Computed values

- U₄WMo in P6/mmm, No. 191, (101̄2) surface plane: LDA γ_surf 2.57 J m-2
- Ni₃ZnAlGe₅ in Immm, No. 71, (211) surface plane, ISPIN = 1: r2SCAN γ_surf 0.88 J m-2
- Mg4MnTe4S in I-4, (132) surface: r2SCAN+rVV10 γ_surf 0.52 J m-2
- carbon dioxide in P4₂/mnm, No. 136, (102) surface plane: r2SCAN γ_surf 0.06 J m-2
- TlSn₂Br₅ in I4/mcm, No. 140, (112) surface plane: r2SCAN+rVV10 γ_surf 0.25 J m-2
- Be₂GeSiN₄ in Pmc2₁, No. 26, (160) surface plane: r2SCAN γ_surf 2.00 J m-2
- MgZrSb in Pnma, No. 62, (302) surface plane: r2SCAN γ_surf 0.79 J m-2
- ScHfB₄ in Pmma, No. 51, (110) surface plane: r2SCAN γ_surf 3.05 J m-2
- Mg₅Ag₂P₄ in I4̄2m, No. 121, (111) surface plane: r2SCAN γ_surf 0.76 J m-2
- TiGeO₄ in P2/c, No. 13, (110) surface plane: r2SCAN γ_surf 1.15 J m-2
- CsVN₂ in C2/c, No. 15, (010) surface plane: r2SCAN γ_surf 0.18 J m-2
- TaSe5 in Cmcm, (021) surface: r2SCAN+rVV10 γ_surf 0.15 J m-2
- cesium zirconate in Cmcm, No. 63, (311) surface plane: r2SCAN+rVV10 γ_surf 0.57 J m-2
- Tl2SnI6 in Fm-3m, (311) surface: r2SCAN (remark: perhaps lowered by a distortion) γ_surf 0.04 J m-2
- ScBeSi in P6₃/mmc, No. 194, (112̄4) surface plane: r2SCAN γ_surf 1.81 J m-2
- NiAs-type MgSe in P63/mmc, (10-12) surface: r2SCAN γ_surf 0.63 J m-2